Calculated properties

rev-vdW-DF2 gives one tin atom incorporated on the titanium sublattice of Ti5Si3 at 3.8 Å below the Si/Ti-terminated (0001) face a Sn height above the topmost atoms of the clean surface of -3.75 angstrom, a Sn displacement from the ideal lattice site of 0.10 angstrom, a d_min(Sn–Ti) of 2.63 angstrom, a d_min(Sn–Si) of 2.72 angstrom, a Bader charge on Sn of -0.15 e and a largest host-lattice atomic displacement u_max of 0.17 angstrom.
rev-vdW-DF2 predicts that a single Sn-for-Ti substitution 4.6 Å deep in the Si/Ti-terminated C54-TiSi2(131) slab (axes a < b < c) has a Sn height above the topmost atoms of the clean surface of -4.48 angstrom, a Sn displacement from the ideal lattice site of 0.13 angstrom, a d_min(Sn–Si) of 2.73 angstrom, a d_min(Sn–Ti) of 3.17 angstrom, a Bader charge on Sn of 0.17 e and a largest host-lattice atomic displacement u_max of 0.38 angstrom.
rev-vdW-DF2 predicts that one tin atom incorporated on the silicon sublattice of NiSi at 1.6 Å below the Ni/Si-terminated (010) face (axes b < a < c) (remark: metastable, as a structure with a displaced host atom lies lower) has a Sn height above the topmost atoms of the clean surface of -1.47 angstrom, a Sn displacement from the ideal lattice site of 0.21 angstrom, a d_min(Sn–Ni) of 2.46 angstrom, a d_min(Sn–Si) of 2.78 angstrom, a Bader charge on Sn of 0.56 e and a largest host-lattice atomic displacement u_max of 0.38 angstrom.